{"formula": "gas-phase electron-impact dissociative ionization ReO3Br + e⁻ → O⁺ + ReO2Br + 2e⁻", "xc": "r²SCAN-D4//ωB97X-D3(BJ)", "remark": "not checked against measurements", "thermochemical reaction threshold ΔE(0 K) [eV]": 20.11}
{"formula": "cluster of 4 Ag atoms on graphene", "case": "adsorption only, no surface reaction", "xc": "rev-vdW-DF2", "remark": "the same calculation in r2SCAN+rVV10 missed its lab check; the flat form may be barely stable, or a saddle", "energy of the heaped or upright form less the flat-lying form [eV]": -0.11}